First-principles data

Q: What does r²SCAN+rVV10 give for the band of the Si-Cl stretch of Cl bonded to Si (mixed with the Si-Si stretch of Si bonded to three Cl and Si; one mode per cell) at the reacting site after the step SiCl2(g) + Cl* → SiCl3* (at a surface Si atom) on Cl-covered Si(001)-2×1 (2.4 nm² cell) (remark: the product may have lower forms)?
A: The harmonic wavenumber is 535 cm-1.